DFT results

- Si (Fd-3m), interstitial V at the 30° Shockley partial, Burgers vector 1/6⟨112⟩, line along ⟨110⟩, glide plane (111), core structure: glide set, with its core atoms paired along the line, one defect per 15.4 Å of line: HSE06 on r²SCAN geometries (remark: the same calculation in r2SCAN missed its lab check) binding energy to the dislocation (positive if they attract, charge +1) 0.25 eV, binding energy to the dislocation (positive if they attract, charge +2) 0.15 eV, binding energy to the dislocation (positive if they attract, charge 0) 0.25 eV
- hexagonal SiC (silicon carbide) (P6$_3$mc), As_Si at the Si core of the basal-plane 90° Shockley partial dislocation, 4H polytype, Burgers vector 1/3⟨1-100⟩, line along ⟨11-20⟩, glide plane (0001), core structure: glide set, with the single-period reconstruction, one defect per 12.3 Å of line: r2SCAN (remark: this method missed its lab check in Si) binding energy to the dislocation (positive if they attract, Fermi level 0.51 eV above the valence band) 0.89 eV, binding energy to the dislocation (positive if they attract, Fermi level 2.07 eV above the valence band) 2.05 eV
- GaAs (F-43m), Be on Ga's site at the Ga core of the Lomer edge dislocation, Burgers vector 1/2⟨110⟩, line along ⟨110⟩, glide plane (001), core structure: 5/7 ring, one defect per 16.0 Å of line: HSE06 on r²SCAN geometries (remark: the same calculation in r2SCAN missed its lab check in Si; may be much too strong, as the cell's other dislocations add to the shear; only the best place tried, as it's hardly bound or is repelled; includes the potential of a charged line, which depends on the cell; the crystal between the cell's cores is strongly sheared) binding energy to the dislocation (positive if they attract, charge -1) -0.06 eV
- InP (F-43m), S on P's site at the In core of the 90° Shockley partial, Burgers vector 1/6⟨112⟩, line along ⟨110⟩, glide plane (111), core structure: glide set, with the double-period reconstruction, one defect per 16.7 Å of line: r2SCAN (remark: this method missed its lab check in Si; includes the potential of a charged line, which depends on the cell) binding energy to the dislocation (positive if they attract, charge +1) 0.54 eV
- C (Fd-3m), interstitial B at the 30° Shockley partial, Burgers vector 1/6⟨112⟩, line along ⟨110⟩, glide plane (111), core structure: glide set, with its core atoms paired along the line, one defect per 10.1 Å of line: dielectric-dependent r²SCAN hybrid on r²SCAN geometries (remark: the same calculation in r2SCAN missed its lab check in Si; the core shifts or is rebuilt, so it depends on the defects' spacing) binding energy to the dislocation (positive if they attract, Fermi level at mid-gap, charge 0 at the core and -1 in the bulk) 5.60 eV
- hexagonal GaN (gallium nitride) (P6$_3$mc), Se substituting for N at a mixed (a+c) threading dislocation, Burgers vector 1/3⟨11-23⟩, line along [0001], glide plane (1-100), lowest core structure found, one defect per 10.4 Å of line: HSE06 on r²SCAN geometries (remark: the same calculation in r2SCAN missed its lab check in Si; may not be converged with the cell's size; the clean core glided as it trapped holes) binding energy to the dislocation (positive if they attract, Fermi level 1 eV above the valence band) 2.66 eV, binding energy to the dislocation (positive if they attract, Fermi level 2.79 eV above the valence band) 4.37 eV
- GaP (F-43m), interstitial Zn at the P core of the Lomer edge dislocation, Burgers vector 1/2⟨110⟩, line along ⟨110⟩, glide plane (001), core structure: 5/7 ring, one defect per 15.4 Å of line: HSE06 on r²SCAN geometries (remark: the same calculation in r2SCAN missed its lab check in Si; may be much too strong, as the cell's other dislocations add to the shear; the crystal between the cell's cores is strongly sheared) binding energy to the dislocation (positive if they attract, Fermi level 0.37 eV above the valence band) 0.11 eV, binding energy to the dislocation (positive if they attract, Fermi level 1.59 eV above the valence band) 2.62 eV